Simulation summary

Formula & Case & Functional & Remark & Result \\
\hline
OH-terminated α-cristobalite SiO2(101) with 4.9 single Si-OH groups per nm² & band of the symmetric N-C stretch of CH3 bonded to N (mixed with the rock of CH3 bonded to N; 2 modes per cell) at the reacting site after the step O-H* + HfCp(NMe2)3 → O-Hf(C5H5)(NMe2)2* + HNMe2, 1.6 nm² cell & rev-vdW-DF2 & such values missed their lab check in r2SCAN+rVV10; the product may have lower forms & harmonic band position averaged over modes with intensities as weights 921 cm-1 \\
reduced-density amorphous InGaZnO4 (ρ = 5.53 g cm⁻³) & O atom (bonded to 1 In, 1 Ga and 2 Zn; 3.28 Å from the defect) at an O vacancy holding one H (charge -1; as H on metal; the missing O was bonded to 2 In and 1 Zn; nearest metals Zn at 1.7 Å, In at 1.7 Å, In at 2.3 Å, Zn at 3.2 Å and In at 3.3 Å) & HSE06 on r²SCAN geometries & such values missed their lab check; a learned potential made the glass; metals trap two of the electrons, and in HSE06 such forms are almost never as stable as charge +1 & electric quadrupole coupling constant C_Q of the O-17 nucleus 2.45 MHz \\
clean m-HfO2(-111) & reaction Hf* + CH3OH(g) → Hf(OCH3)* + H* (on O) at a top Hf atom (originally bonded to 6 O), 1.31 nm² cell & HSE06-D3(BJ)//r²SCAN+rVV10 & not checked against measurements & reaction energy of the ligand's uptake -1.72 eV \\
H-transfer step from adsorbed HN(CH3)2 to the Ru(10-11) surface, HN(CH3)2* → CH3NHCH2* + H* & - & harmonic transition-state theory on rev-vdW-DF2 & this method missed its lab check on barriers & log10 of the forward rate constant in s⁻¹ at 200 °C 8.0; log10 of the forward rate constant in s⁻¹ at 300 °C 8.8; log10 of the forward rate constant in s⁻¹ at 400 °C 9.3; log₁₀(k_−1/s⁻¹), reverse step, per site with θ = 1 for each reacting adsorbate, T = 300 °C 4.1; log10 of the reaction probability per incident gas molecule at 300 °C 0.0 \\